{"formula": "monoclinic C12N8S2", "sg": "No. 12", "xc": "r2SCAN+D4", "calculated band gap [eV]": 1.67}
{"formula": "triclinic Ga5AlB6O18", "sg": "No. 2", "case": "gap: G0W0, wavelength: 265, thickness: 500", "xc": "r2SCAN with independent particles and G0W0's gap, at long wavelengths", "independent-particle refractive index in the long-wavelength limit": 1.74, "long-wavelength birefringence in the independent-particle approximation": 0.081}
{"formula": "rhombohedral Gd4O5F2", "sg": "No. 166", "xc": "r²SCAN", "net magnetization [μB per atom]": 0.00}
{"formula": "trigonal RbScS2O8", "sg": "No. 165", "xc": "r²SCAN", "formation enthalpy [eV atom⁻¹]": -2.22}